Computed values

At the TPSS level, BaSrCoNiO5 (space group Pmmm) shows a density of states within about 0.4 eV of the Fermi level of 0.639 states/eV per atom, a spin polarisation near the Fermi level of -77.30 % and a largest spin moment on one atom of 2.417 μB.